DFT results

| crystal | space group | system | method | magnetic moment on the Mn atom [μ_B] |
|---|---|---|---|---|
| Ti₃SiC₂ | P6₃/mmc | Mn(Ti) defect, energetically preferred site among the inequivalent ones | optB86b-vdW on r2SCAN geometries | 1.90 |
| Ru | P63/mmc | solute Mn on the (0001) surface, unreconstructed, with the A step (close-packed, with a square microfacet), on the vicinal (01-19) surface with terraces 10.5 Å wide on average, between A and B steps in turn, one Mn per 8.1 Å of step, with Mn as an adatom on the terrace, in an hcp hollow | RPBE on rescaled PBEsol geometries | 3.8 |
| MoP | P6̄m2 | Mn(Mo) defect | PBEsol on r2SCAN geometries | 1.59 |